Computed values

B2O2S (space group #5) | r²SCAN+rVV10 | cell volume per atom: 14 A^3/atom
YAlB2O6 (space group #15) | DD-RSH-CAM with spin-orbit coupling | theoretical energy by which the lowest direct gap exceeds the band gap with the DD-RSH-CAM functional: 0.02 eV
Ca2ZrO4 (space group #65), spin polarisation off | r2SCAN | theoretical bandgap energy: 4.2 eV
(131) Ni9Ge surface (space group #65) | r2SCAN | surface formation energy: 2.1 J m⁻²
CuCoF8 (space group #15) | HSE06 | theoretical bandgap energy: 1.7 eV
WAlCN (space group Pnnm) | r2SCAN | heat of formation: -0.5 eV per atom
Be15Al4O21 (space group #8) | HSE06 | total magnetic moment per atom: 0.0 μB per atom
CoAlCrBSe6 (space group P1) | r²SCAN+rVV10 | cell volume per atom: 20 A^3/atom
GeSbSe (space group #52) | r²SCAN+rVV10 | total magnetic moment per atom: 0.0 μB per atom
Cs2FeH8 (space group I-42m) | HSE06 | theoretical E_g^dir: 4.38 eV
(151) Li3Pt6Al surface (space group #65) | r2SCAN | work function: 4.6 eV
Li5N (space group #51) | r2SCAN | cell volume per atom: 14 A^3/atom
SrYAgTe3 (space group #62) | r²SCAN+rVV10 | cell volume per atom: 31 A^3/atom
NaPdZn (space group Imma) | r2SCAN | heat of formation: -0.3 eV per atom
Ba2GaO3 (space group Pc) | r2SCAN | theoretical bandgap energy: 2.2 eV
Bi4OTe3IF3 (space group #156) | r2SCAN | theoretical bandgap energy: 1.7 eV
FePdAs (space group P4/nmm) | PBEsol | max. atomic moment: 1.05 Bohr magnetons | net magnetization: 0.27 T | abs(P(E_F)): 83 % | ferromagnetic stabilization energy relative to the lowest competing magnetic order: 6 meV per magnetic atom
Hf2Nb2Fe4Ge3Si4 (space group #35) | r2SCAN | density: 7.65 g/cm^3 | decomposition energy ΔE_d (compound minus competing phases): 175 meV per atom | cohesive energy (E_coh): 5.30 eV per atom | N(E_F): 0.52 per eV per atom
MgAuScSiS4 (space group #12) | r²SCAN+rVV10 | total magnetic moment per atom: 0.0 μB per atom
CaSiP2 (space group #122) | r2SCAN | density: 2.50 g/cm^3 | decomposition energy ΔE_d (compound minus competing phases): 28 meV per atom | cohesive energy (E_coh): 4.18 eV per atom
HfTiFe4 (space group F-43m) | r2SCAN | cell volume per atom: 14 A^3/atom
Mn3WN4 (space group #31) | r²SCAN, by a search for non-collinear orders | total magnetic moment allowing for noncollinear order: 0.00 μB per formula unit
(112) Co2Be surface (space group #140) | r2SCAN | surface formation energy: 2.6 J m⁻²
HfNbFe3Rh (space group #99) | r2SCAN | theoretical bandgap energy: 0.0 eV
TaNb2O8 (space group #12) | HSE06 | theoretical E_g^dir: 4.23 eV
AgGaTeS (space group Cc), (11-1) surface | r²SCAN+rVV10 | surface formation energy: 0.5 J m⁻²
La5PbGe2O (space group #140) | r2SCAN | density: 6.73 g/cm^3 | decomposition energy ΔE_d (compound minus competing phases): -22 meV per atom | cohesive energy (E_coh): 5.11 eV per atom | N(E_F): 0.61 per eV per atom
clinopyroxene ZnSiO3 (space group C2/c) | r2SCAN | density: 4.24 g/cm^3 | decomposition energy ΔE_d (compound minus competing phases): 28 meV per atom | cohesive energy (E_coh): 5.40 eV per atom; vs experiment: ZnSiO3 (amorphous): density = 3.86 g/cm³ (glass)
Mn2CoAlC (space group P4/mmm), (001) surface | r2SCAN | surface formation energy: 1.8 J m⁻²
AgZn2InS4 (space group #156) | r²SCAN+rVV10 | total magnetic moment per atom: 0.0 μB per atom
CaNdNi6 (space group Pm) | r2SCAN (remark: 4f moments left out; the magnetic order is undecided) | total magnetic moment per atom: 0.2 μB per atom
CsMn4AsS3 (space group Cmcm), (010) surface | r2SCAN | VBM depth below vacuum: 3.0 eV